DFT results

Compound; Space group; Case; Theory; Result
TaIr2; P6422; -; r²SCAN; "ρ_calc 19.98 g/cm³; mean nearest-neighbour distance 2.680 Å; unit-cell edge length a 4.868 Å; cell length c 6.869 Å; mean Ir-site bond distance (CN = 10) 2.762 Å"
Co2Pt; Cmcm; spins parallel; GGA-PBEsol; net magnetization 1.3 Bohr magnetons per atom